DFT results

Within r2SCAN, Sn substituting for Al at the Σ5 (310)[001] symmetric tilt grain boundary in CsCl-type IrAl (substituting on the most open Al site, one solute atom per 0.85 nm²) (remark: not checked against measurements) is found to have an E_seg vs. substitutional solute in bulk IrAl (E_seg < 0: segregation favored) of -2.02 eV.